* BaAg5Ga7 (Imm2): r²SCAN Ba 5p PDOS per atom integrated over occupied states 5.9, centre of gravity of the occupied Ba 5p states with respect to the Fermi energy -13.62 eV, Ag 4d PDOS per atom integrated over occupied states 9.8, centre of gravity of the occupied Ag 4d states with respect to the Fermi energy -5.38 eV, Ga 4s PDOS per atom integrated over occupied states 1.3, centre of gravity of the occupied Ga 4s states with respect to the Fermi energy -6.01 eV